1. gas-phase ligand exchange between SnCl2 and In(CH3)3 to form Sn(CH3)Cl and In(CH3)2Cl: collision-limit rate theory on ωB97M-V//ωB97X-D3(BJ) (remark: not checked against measurements; no saddle was found, and the real rate may be far lower) log10 of an upper bound on the reaction probability per collision (100 °C, high-pressure limit) -0.1, log10 of an upper bound on the reaction probability per collision (200 °C, high-pressure limit) -0.1, log10 of an upper bound on the reaction probability per collision (300 °C, high-pressure limit) -0.1, log10 of an upper bound on the reaction probability per collision (400 °C, high-pressure limit) -0.1
2. the gas-phase ligand exchange ZrHF3 + AlH3 → ZrH2F2 + AlH2F: collision-limit rate theory on ωB97M-V//ωB97X-D3(BJ) (remark: not checked against measurements; no saddle was found, and the real rate may be far lower; the pair may be trapped as a complex) log10 of an upper bound on the reaction probability per collision (100 °C, high-pressure limit) -5.3, log10 of an upper bound on the reaction probability per collision (200 °C, high-pressure limit) -4.0, log10 of an upper bound on the reaction probability per collision (300 °C, high-pressure limit) -3.2, log10 of an upper bound on the reaction probability per collision (400 °C, high-pressure limit) -2.6
3. the gas-phase ligand exchange MoH2Cl3 + BH3 → MoH3Cl2 + BH2Cl: collision-limit rate theory on ωB97M-V//ωB97X-D3(BJ) (remark: not checked against measurements; no saddle was found, and the real rate may be far lower; the pair may lose H2 instead) log10 of an upper bound on the reaction probability per collision (100 °C, high-pressure limit) -0.2, log10 of an upper bound on the reaction probability per collision (200 °C, high-pressure limit) -0.2, log10 of an upper bound on the reaction probability per collision (300 °C, high-pressure limit) -0.2, log10 of an upper bound on the reaction probability per collision (400 °C, high-pressure limit) -0.2